Computed values

An oxygen–tin divacancy (VO–VSn) in rutile SnO2 (charge -1, spin 1/2, about C1 symmetry, nucleus: Sn with 6 O at 2.06 to 2.09 Å, 3.58 Å from the atom with the most spin) was studied in PBEsol on HSE06 geometries (remark: the isotropic part lacks core polarization), where its a_iso(¹¹⁹Sn) equals 36.1 MHz and its axial component b of the tin-119 hyperfine tensor (A∥ = A_iso + 2b) equals -0.84 MHz.